Simulation summary

| compound | system | method | remark | harmonic frequency [1/cm] |
|---|---|---|---|---|
| amorphous SiO2 surface with 4.1 OH groups per nm² | gain peak (mostly the Si-H stretch of SiH3 bonded to O; the highest in wavenumber of 3 such) in the infrared difference spectrum (after less before, reacting groups only, field normal to the surface, 20 cm-1 line width) of the step O-H* + SiH3(NiPr2) → O-SiH3* + HNiPr2, 1.5 nm² cell | r²SCAN+rVV10 | such values missed their lab check in r2SCAN+rVV10; one small patch, and a learned potential made the glass; the product may have lower forms | 2273 |